amorphous In-Ga-Zn-O (In:Ga:Zn = 5:1:3), O atom (bonded to 3 In at 2.08 to 2.10 Å), pristine structure from quench run 6
functional: DFT-r2SCAN
remark: such values missed their lab check; a learned potential made the glass
C_Q (e²qQ/h) of ¹⁷O: 4.16 MHz
EFG asymmetry parameter η: 0.46